Simulation summary

At the r2SCAN+rVV10 level, the (110) surface of ScIrGa2 (Cmcm) (3.8 Å film) shows a surface energy per unit area of 1.87 J/m^2.
At the LDA level, the (10-10) surface of SrMgAu2Ga2 (P-3m1) (11.6 Å film) (remark: doubtful: it includes the strain energy of another functional's geometry) shows a surface energy per unit area of 1.43 J/m^2.
At the BEEF-vdW level, the (100) surface of BaGaAlTe4 (P4/nbm) (4.2 Å film) shows a surface energy per unit area of 0.25 J/m^2.
According to r2SCAN+D3(BJ)-ATM, the (010) face of monoclinic V2Ti2O7 (C2/m) (8.6 Å film) (remark: doubtful: it includes the strain energy of another functional's geometry) has a surface energy per unit area of 1.30 J/m^2.
At the PBEsol+U level, the (110) face of orthorhombic InCu3O2 (Cmce) (11.4 Å film) (remark: doubtful: it includes the strain energy of another functional's geometry) shows a surface energy per unit area of 0.56 J/m^2.
According to MS1, the (0001) face of beta-U2N3 (17.0 Å film) (remark: doubtful: it includes the strain energy of another functional's geometry) has a surface energy per unit area of 1.09 J/m^2.
At the PBEsol level, the (100) face of tetragonal HfTiCu3 (P4/nmm) (9.5 Å film) shows a surface energy per unit area of 2.27 J/m^2.
At the r2SCAN level, the (010) face of orthorhombic Ta2NbP (Cmcm) (4.8 Å film) shows a surface energy per unit area of 2.68 J/m^2.
At the PBEsol level, the (010) face of orthorhombic Mn2B (Fddd) (7.1 Å film) shows a surface energy per unit area of 3.92 J/m^2.
At the BEEF-vdW level, the (100) face of tetragonal VPt4 (I4/m) (9.2 Å film) (remark: doubtful: it includes the strain energy of another functional's geometry) shows a surface energy per unit area of 2.14 J/m^2.
At the HSE06 level, the (11-20) face of hexagonal Ta4AuC2As (P-6m2) (8.1 Å film) (remark: doubtful: it includes the strain energy of another functional's geometry) shows a surface energy per unit area of 2.61 J/m^2.
According to vdW-DF3-opt2, the (100) face of monoclinic LaSc2Rh9 (C2/m) (12.6 Å film) (remark: doubtful: it includes the strain energy of another functional's geometry) has a surface energy per unit area of 2.09 J/m^2.